formula  case  theory  remark  result
amorphous SiO2 with 4.1 OH per nm²  acetic acid adsorbed, 1.45 nm² cell  transition-state theory on r2SCAN+rVV10  not checked against measurements; one patch of a glass that a learned potential made; the slab has a lower form  Arrhenius activation energy Ea,des for desorption of the intact molecule, T = 250 °C 1.00 eV; log₁₀ of the Arrhenius prefactor for desorption of the intact molecule, in s⁻¹, at 250 °C 17.8; decadic logarithm of the molecular desorption rate constant in s⁻¹ at 150 °C 5.9; decadic logarithm of the molecular desorption rate constant in s⁻¹ at 250 °C 8.2; decadic logarithm of the molecular desorption rate constant in s⁻¹ at 350 °C 9.7; decadic logarithm of the molecular desorption rate constant in s⁻¹ at 450 °C 10.8
low-density a-InGaZnO4 model with ρ = 4.75 g·cm⁻³  O atom (bonded to 2 In, 1 Ga and 1 Zn; 3.10 Å from the defect) at an O vacancy holding one H (charge +1; as H on metal; the missing O was bonded to 2 Ga and 1 Zn; nearest metals Zn at 2.0 Å, Ga at 2.5 Å, Ga at 3.3 Å, In at 3.6 Å and In at 3.7 Å)  DFT (r2SCAN)  such values missed their lab check; a learned potential made the glass; includes a lasting rearrangement of the glass; the sign means little, as η is near 1  electric quadrupole coupling constant C_Q of the O-17 nucleus 3.32 MHz; EFG asymmetry parameter η 0.96
rearranged form of fluorinated β-Ga2O3(010), with terminal F and bridging F, after replacing 4.4 O per nm² by 2 F each  reaction O(surface) + 2 HF(g) → 2 F(surface) + H2O(g), surface area of 1.37 nm² per cell  r2SCAN+rVV10  not checked against measurements; a rebuilt layer, which a real surface needn't reach  mean energy change of the reaction on going from zero to this coverage -1.05 eV; average reaction energy from 2.9 per nm² to this coverage -0.87 eV
halite-structured Al0.67Sc0.33N with a cation-site Be occupancy of 8.33% and an anion-site O occupancy of 8.33%  stress-free, Al28Sc16Be4N44O4 SQS supercell, one configuration  r2SCAN+rVV10  not checked against measurements  lattice parameter a 4.211 angstrom
OH-terminated amorphous TiO2 (4.1 OH nm⁻²)  full inhibitor layer of acetic acid (bound by AcOH + OH* → C2H3O2* + H2O), 4.1 molecules per nm² in a 1.46 nm² surface cell  rev-vdW-DF2//r2SCAN+rVV10  r2SCAN+rVV10 missed its lab check on layers' densities and losses; one patch of a glass that a learned potential made  mean reaction energy per molecule -0.18 eV; ΔE_rxn for re-adsorbing the most weakly bound molecule -0.20 eV
amorphous Al2O3 with a surface OH density of 7.2 nm⁻²  O atom (bonded to H and C, and to Al of the surface) of intact adsorbed EtOH, surface concentration Γ = 0.90 nm⁻²  r2SCAN+rVV10  one small patch, and a learned potential made the glass; the surface is metastable, as it has a lower form  d(O–H) 0.97 angstrom; d(O–C) 1.45 angstrom; d(O–Al_surf) 1.97 angstrom; z − z(top heavy atom of the adsorbate-free surface) -0.1 angstrom
a free-standing (100) film of 4 cation layers cut from α-PbO2-type (Pbcn) SnO2  indexed on a 4.7 × 5.7 × 5.2 Å cell, bare  r2SCAN+rVV10  not checked against measurements  effective coordination number (ECoN) of cation layer 1, counted from the surface (average of the two surfaces) 4.9; effective coordination number (ECoN) of cation layer 2, counted from the surface (average of the two surfaces) 6.0
bixbyite In2O3  O self-interstitial (O_i), charge -1, spin 1/2, about C1 symmetry, nucleus: In with 6 O at 2.14 to 2.23 Å, 3.64 Å from the atom with the most spin  hybrid DFT (HSE06)  this charge is never the stable one; the isotropic part lacks core polarization  principal ¹¹⁵In hyperfine coupling constant of smallest magnitude -53.7 MHz; principal ¹¹⁵In hyperfine coupling constant of intermediate magnitude -56.4 MHz; ¹¹⁵In hyperfine A-tensor eigenvalue with the largest absolute value -56.8 MHz
substitutional Pt at a site 3.0 Å below the Mo(100) surface  -  rev-vdW-DF2  -  perpendicular height of platinum measured from the outermost atoms of the clean surface -3.03 angstrom; distance of Pt from the ideal lattice position 0.01 angstrom; Pt–Mo nearest-neighbour distance 2.76 angstrom; Pt Bader charge -1.17 e; greatest distance moved by a host atom 0.22 angstrom
clean (100) surface of silicon with p(2×2) ordering of buckled dimers  C atom (in C3H9Si; bonded to 3 H and Si; one of 3 alike) of reacted SiMe3(OH) (split into C3H9Si (on Si) and OH (on Si)), surface concentration Γ = 0.85 nm⁻²  PBEsol ΔSCF on r2SCAN+rVV10 geometries  not checked against measurements; other products may be lower  core-level C 1s binding-energy shift (relative to C bonded to 3 H and Si in gaseous SiMe3(OH)) -0.83 eV
clean TiN(100) surface  WCl5 adsorbed on a full inhibitor layer of butanethiol (bound by BuSH → C4H9S* + ½ H2; 5.6 per nm²), A = 1.78 nm² per cell  r2SCAN+rVV10  not checked against measurements; the reference layer relaxed to a lower form  molecular ΔE_ads (negative for binding) -0.66 eV
free-standing HfO2 slab (parent phase: polar orthorhombic Pca21, orientation: (111), cation layers: 5)  polar axis along c, under -3% biaxial strain, 1 OH⁻ adsorbed on the positive surface and 1 H⁺ on the negative surface per 42 Å² cell  LDA on r2SCAN+rVV10 geometries  not checked against measurements; sensitive to the arrangement of H  vacuum-level shift on going from the negatively to the positively polarised face 0.04 eV